[HSE06] Na2ThAs2 in P-3m1, (10-11) surface, 10.3 Å film: ionization potential (IP) = 4.77 eV
[HISS] Ba2TiS3Se (0 1 0) in Immm, #71, 4.9 Å film: ionization potential (IP) = 5.37 eV
[r²SCAN] MgCdTe2 (0 1 0) in Cm, #8, 4.6 Å film: ionization potential (IP) = 5.94 eV
[r²SCAN] Al5PAsSb3 in R3m, (11-20) surface, 4.2 Å film: ionization potential (IP) = 5.66 eV
[HISS] SnGeO3 in R-3, #148, sheet, 2 layers: ionization potential (IP) = 5.81 eV
[TASK] ScOBr, neutral scandium-on-bromine antisite in a sheet, 24-atom cell (remark: doubtful): ionization potential (IP) = 2.04 eV
[HSEsol] CsRbCaCl4, (100) film, about 8 Å thick, with Cd for the outermost Ca: ionization potential (IP) = 6.80 eV
[HSE12s] LiScF4 in I41/a, (001) surface, 5.0 Å film: ionization potential (IP) = 11.31 eV
[HSEsol] In2Ga2As3Sb (0 1 0) in Cm, #8, 8.4 Å film: ionization potential (IP) = 5.30 eV
[HSE06] GdTlSe2 (11-20) in R-3m, #166, 8.3 Å film: ionization potential (IP) = 4.80 eV
[PBEsol] Sr2In2O5, (100) film, about 14 Å thick (on the ordered crystal's own axes), with Pb for the outermost Sr: ionization potential (IP) = 4.89 eV
[PBEsol] BeCN2 (1 1 0) in I-42d, #122, 10.9 Å film: ionization potential (IP) = 6.61 eV